Pd₄TeS (P3̄m1) (2 + 2 superlattice) was studied in DFT (PBEsol), where its N(E) within ~0.4 eV of EF equals 0.529 states/eV per atom, its G_VRH equals 22.29 GPa, its Young's modulus (Voigt–Reuss–Hill average) equals 63.48 GPa, its Poisson's ratio (Voigt–Reuss–Hill average) equals 0.424, its longitudinal sound velocity vl (polycrystalline) equals 4.249 km s⁻¹ and its speed of sound (shear waves, polycrystal) equals 1.541 km s⁻¹.

KNaCd₂Sb₂ (P3̄m1) was studied in PET-OMAD-S (machine-learned potential), where its G_VRH equals 13.04 GPa, its Young's modulus (Voigt–Reuss–Hill average) equals 32.93 GPa, its elastic tensor component C11 equals 61.85 GPa, its elastic tensor component C12 equals 21.77 GPa, its elastic tensor component C13 equals 13.48 GPa and its elastic tensor component C33 equals 20.95 GPa.